Al(CH3)F* → AlF* + CH3* on Mo(111) | r²SCAN+rVV10//rev-vdW-DF2 (remark: this method puts whole depositions too far uphill) | energy of reaction with all species adsorbed separately 0.00 eV
RhO(CH2CHCHCH2)* → RhO* + CH2CHCHCH2* on Rh(111) | RPBE//rev-vdW-DF2 (remark: this method puts whole depositions too far uphill) | energy of reaction with all species adsorbed separately 0.32 eV